First-principles data

formula & symmetry & system & theory & remark & result \\
\hline
indium zinc oxide (amorphous, 1 In per 2 Zn) & - & Zn atom (with a share of the trapped electrons; neighbours O at 1.93, 1.99 and 2.15 Å; nearest metal Zn at 2.36 Å; 2.96 Å from the defect) at interstitial H (charge -1; as a hydroxyl; nearest metals Zn at 2.2 Å, Zn at 2.5 Å, Zn at 2.6 Å, In at 2.8 Å and In at 2.9 Å) & HSE06 ΔSCF on r2SCAN geometries & not checked against measurements; a learned potential made the glass; it may ionize in a larger cell; metals trap two of the electrons, and in HSE06 such forms are almost never as stable as charge +1; without the cell's charged background, about 0.2 eV higher per unit of positive charge & Zn 2p core-level binding energy shift relative to the Zn average in the defect-free film -0.98 eV \\
amorphous In-Zn oxide (In:Zn = 1:5) & - & Zn atom (with a share of the trapped electrons; neighbours O at 1.91 and 2.03 Å; nearest metal Zn at 2.34 Å; 2.6 Å from the defect) at interstitial H (charge -1; as a hydroxyl; nearest metals Zn at 2.3 Å, Zn at 2.3 Å, Zn at 2.6 Å, In at 2.6 Å and In at 2.6 Å) & LAK ΔSCF on r2SCAN geometries & not checked against measurements; a learned potential made the glass; metals trap two of the electrons, and in HSE06 such forms are almost never as stable as charge +1; without the cell's charged background, about 0.2 eV higher per unit of positive charge & Zn 2p core-level binding energy shift relative to the Zn average in the defect-free film 0.63 eV \\
a-InGaZnO (In:Ga:Zn = 2:1:3) & - & Zn atom (neighbours O at 1.91, 1.95, 2.12, 2.24 and 2.31 Å; nearest metal Zn at 2.67 Å; 3.49 Å from the defect) at an O vacancy (charge +2; the missing O was bonded to 3 In and 1 Zn; nearest metals In at 2.3 Å, In at 2.3 Å, In at 2.4 Å, Zn at 2.8 Å and Zn at 3.3 Å) & HSE06 ΔSCF on r2SCAN geometries & not checked against measurements; a learned potential made the glass; without the cell's charged background, about 0.2 eV higher per unit of positive charge & Zn 2p core-level binding energy shift relative to the Zn average in the defect-free film 0.24 eV \\
a-InGaZnO (In:Ga:Zn = 1:1:4) & - & Zn atom (neighbours O at 1.97, 2.00 and 2.00 Å; H at 1.67 Å; nearest metal Zn at 3.02 Å; 1.67 Å from the defect) at an O vacancy holding two H (charge 0; as two H on metals; the missing O was bonded to 2 In and 2 Zn; nearest metals In at 2.0 Å, Zn at 2.1 Å, Zn at 2.2 Å, In at 2.9 Å and Ga at 3.1 Å) & r2SCAN ΔSCF & not checked against measurements; a learned potential made the glass & Zn 2p core-level binding energy shift relative to the Zn average in the defect-free film 0.30 eV \\
a-InGaZnO (In:Ga:Zn = 1:3:6) & - & Zn atom (neighbours O at 1.89, 2.00 and 2.02 Å; H at 1.65 Å; nearest metal Zn at 2.90 Å; 1.65 Å from the defect) at an O vacancy holding one H (charge +1; as H on metal; the missing O was bonded to 1 In, 1 Ga and 2 Zn; nearest metals Zn at 1.9 Å, Zn at 2.0 Å, Ga at 2.4 Å, In at 2.4 Å and Zn at 2.9 Å) & r2SCAN ΔSCF & not checked against measurements; a learned potential made the glass; without the cell's charged background, about 0.2 eV higher per unit of positive charge & Zn 2p core-level binding energy shift relative to the Zn average in the defect-free film 0.53 eV \\
reduced-density amorphous InGaZnO$_4$ (ρ = 4.75 g cm⁻³) & - & metal atom (of those within 4 Å) whose 1s level changes most at an O vacancy (charge +2) & HSE06 ΔSCF on r2SCAN geometries & not checked against measurements; a learned potential made the glass; without the cell's charged background, about 0.2 eV higher per unit of positive charge; some sites include a lasting rearrangement of the glass & Zn 2p BE shift vs. the defect-free film's Zn mean (average of the 10 sites with 3 O as bonded neighbors) 0.86 eV; Zn 2p BE shift vs. the defect-free film's Zn mean (average of the 4 sites with 4 O as bonded neighbors) 0.09 eV \\
zinc-blende ZnSe & F-43m & vacancy of Se next to interstitial H, charge -1, atom: Zn with 1 Zn at 2.44 Å and 3 Se at 2.54 to 2.87 Å, 1.9 Å from the defect & PBEsol ΔSCF on r2SCAN geometries & such values missed their lab check, which had only other elements & Zn 2p XPS chemical shift relative to the defect-free host -0.80 eV \\
amorphous SiO2 on amorphous InGaZnO4 (model 2) & - & Zn atom (bonded to 4 O at 1.93 to 2.12 Å; 1.9 Å from the defect's centre; 2.1 Å into the amorphous InGaZnO4 from the interface) at N on O's site with added H (charge +5; spin moment 1 μB; 0.9 Å into the amorphous InGaZnO4 from the interface) in a stack & HSE06 ΔSCF & atoms' shifts narrowly missed their lab check; one small model of the interface; the mean of any spin-split line; includes a wider rearrangement of the stack; an unsure alignment; atoms move off their sites & Zn 2p chemical shift from the average binding energy in the bulk-like region of the amorphous InGaZnO$_4$ in the absence of the defect 2.10 eV \\
a-InGaZnO (In:Ga:Zn = 3:1:2) & - & Zn atom (neighbours O at 1.91, 2.01 and 2.05 Å; H at 1.67 Å; nearest metal Zn at 2.66 Å; 1.67 Å from the defect) at an O vacancy with one H 4.0 Å away (charge -1; as H on metal; the missing O was bonded to 2 In and 2 Zn; the metals nearest to the vacant site are In at 1.3 Å, In at 1.7 Å, In at 2.8 Å, Zn at 3.8 Å and Ga at 3.8 Å) & HSE06 ΔSCF on r2SCAN geometries & not checked against measurements; a learned potential made the glass; metals trap two of the electrons, and in HSE06 such forms are almost never as stable as charge +1; without the cell's charged background, about 0.2 eV higher per unit of positive charge & Zn 2p core-level binding energy shift relative to the Zn average in the defect-free film 0.12 eV \\
gallium zinc oxide (amorphous, 1 Ga per 2 Zn) & - & Zn atom (neighbours O at 1.85, 1.85 and 1.91 Å; nearest metal Zn at 2.96 Å; 2.18 Å from the defect) at an O vacancy (charge +2; the missing O was bonded to 1 Ga and 2 Zn; nearest metals Zn at 1.8 Å, Ga at 1.9 Å, Zn at 2.2 Å, Ga at 3.1 Å and Zn at 3.4 Å) & HSE06 ΔSCF on r2SCAN geometries & not checked against measurements; a learned potential made the glass; includes a lasting rearrangement of the glass; without the cell's charged background, about 0.2 eV higher per unit of positive charge & Zn 2p core-level binding energy shift relative to the Zn average in the defect-free film 1.00 eV \\
HfO$_2$ on InGaZn$_4$O$_7$ (both amorphous) & - & Zn atom (bonded to 3 O at 1.86 to 1.91 Å; 2.9 Å from the defect's centre; 5.9 Å into the amorphous InGaZn4O7 from the interface) at an O vacancy (charge +2; 5.5 Å into the amorphous InGaZn4O7 from the interface) in a stack & HSE06 ΔSCF & atoms' shifts narrowly missed their lab check; one small model of the interface; includes a wider rearrangement of the stack & Zn 2p chemical shift relative to the same atom in the absence of the defect 1.37 eV \\
a-InGaZnO (In:Ga:Zn = 3:1:1) & - & Zn atom (with a share of the trapped electrons; neighbours O at 1.96 and 2.06 Å; nearest metal Zn at 2.51 Å; 1.87 Å from the defect) at an O vacancy with one H 2.1 Å away (charge -1; as H on metal; the missing O was bonded to 1 In and 3 Zn; the metals nearest to the vacant site are Zn at 1.6 Å, Zn at 1.9 Å, In at 2.0 Å, Zn at 2.7 Å and Zn at 3.3 Å) & r2SCAN ΔSCF & not checked against measurements; a learned potential made the glass; it may ionize in a larger cell; metals trap two of the electrons, and in HSE06 such forms are almost never as stable as charge +1; without the cell's charged background, about 0.2 eV higher per unit of positive charge & Zn 2p core-level binding energy shift relative to the Zn average in the defect-free film 0.27 eV \\
gallium zinc oxide (amorphous, 1 Ga per 1 Zn) & - & Zn atom (neighbours O at 1.95, 1.99, 2.11 and 2.26 Å; nearest metal Ga at 3.04 Å; 3.37 Å from the defect) at an O vacancy (charge +2; the missing O was bonded to 2 Ga and 2 Zn; nearest metals Ga at 1.8 Å, Ga at 2.0 Å, Zn at 2.1 Å, Zn at 2.6 Å and Zn at 3.4 Å) & HSE06 ΔSCF on r2SCAN geometries & not checked against measurements; a learned potential made the glass; without the cell's charged background, about 0.2 eV higher per unit of positive charge & Zn 2p core-level binding energy shift relative to the Zn average in the defect-free film 0.83 eV \\
Al$_2$O$_3$ on In$_3$GaZn$_2$O$_8$ (both amorphous) & - & Zn atom (bonded to 3 O at 1.88 to 1.92 Å; 5.3 Å from the defect's centre; 1.6 Å into the amorphous In3GaZn2O8 from the interface) at an In vacancy with added H (charge +1; spin moment 1 μB; 1.6 Å into the amorphous In3GaZn2O8 from the interface) in a stack & r2SCAN ΔSCF on HSE06 geometries & atoms' shifts narrowly missed their lab check; one small model of the interface; the mean of any spin-split line; the passivant doesn't stay bonded at the defect & Zn 2p chemical shift from the average binding energy in the bulk-like region of the amorphous In$_3$GaZn$_2$O$_8$ in the absence of the defect 0.73 eV \\
gallium zinc oxide (amorphous, 2 Ga per 1 Zn) & - & Zn atom (with a share of the trapped electrons; neighbours O at 1.98, 1.99 and 2.14 Å; nearest metal Ga at 2.44 Å; 3.31 Å from the defect) at interstitial H (charge -1; as a hydroxyl; nearest metals Ga at 2.4 Å, Zn at 2.7 Å, Ga at 2.7 Å, Ga at 3.0 Å and Zn at 3.1 Å) & r2SCAN ΔSCF & not checked against measurements; a learned potential made the glass; metals trap two of the electrons; without the cell's charged background, about 0.2 eV higher per unit of positive charge & Zn 2p core-level binding energy shift relative to the Zn average in the defect-free film -0.13 eV \\
a-InGaZnO (In:Ga:Zn = 1:3:2) & - & Zn atom (neighbours O at 1.92, 1.97, 2.00 and 2.20 Å; nearest metal Ga at 2.89 Å; 2.12 Å from the defect) at an O vacancy (charge +2; the missing O was bonded to 2 Ga and 1 Zn; nearest metals Ga at 1.9 Å, Zn at 2.1 Å, Ga at 2.6 Å, Ga at 3.2 Å and Zn at 3.3 Å) & r2SCAN ΔSCF & not checked against measurements; a learned potential made the glass; without the cell's charged background, about 0.2 eV higher per unit of positive charge & Zn 2p core-level binding energy shift relative to the Zn average in the defect-free film 0.77 eV \\